Computed values

At the r2SCAN+rVV10 level, tetragonal Ba4AlSb4 (barium aluminum antimonide) (space group #137) shows a DOS at E_F of 0.68 per eV per atom.
According to DFT (r2SCAN), triclinic BaAgF6 (barium silver fluoride) (space group #2) has a bulk/shear modulus ratio of 1.93, a longitudinal acoustic velocity of 3.72 km/s, a v_t of 2.06 km/s, a Debye-averaged speed of sound of 2.30 km/s, a characteristic Debye temperature Θ of 281 K and a minimum lattice thermal conductivity of 0.74 W/(m K).
According to r2SCAN+U+rVV10, monoclinic Cs3TiBr6 (cesium titanium bromide) (space group #15) has a bulk/shear modulus ratio of 2.23, a longitudinal acoustic velocity of 2.18 km/s, a v_t of 1.15 km/s, a Debye-averaged speed of sound of 1.29 km/s, a characteristic Debye temperature Θ of 112 K and a minimum lattice thermal conductivity of 0.21 W/(m K).
At the DFT (r2SCAN) level, rhombohedral RbCrSe2 (rubidium chromium selenide) (space group #160) shows a shortest Cr–Se distance of 2.59 angstrom and a shortest Rb–Se distance of 3.36 angstrom.
According to DFT (r2SCAN), rhombohedral PdPt3Al4 intermetallic (space group #146) has a spectral position of the reflectivity minimum of 500 nm and a reflectance at the dip minimum of 44 %.
At the DFT (r2SCAN) level, monoclinic Cs2SrAs2O7 (space group #15) shows an electron DOS mass m_de of 0.47 mₑ, a N_c at 300 K of 8.1e+18 per cm³, a CB1–CB2 separation of 0.78 eV, a hole mass of 11 mₑ, a hole density-of-states effective mass of 9.8 mₑ and a VB effective density of states at 300 K of 7.7e+20 per cm³.
According to DFT (r2SCAN), SrBi4Cu3O12 (space group Im-3) has a N(E_F) with SOC of 0.10 per eV per atom.
According to DFT (r2SCAN), tetragonal FeAgZn intermetallic (space group #129) has a Fermi-level DOS projected onto Fe 3d orbitals (per eV per Fe atom) of 0.69, a Fermi-level DOS projected onto Ag 4d orbitals (per eV per Ag atom) of 0.039 and a Fermi-level DOS projected onto Zn 3d orbitals (per eV per Zn atom) of 0.011.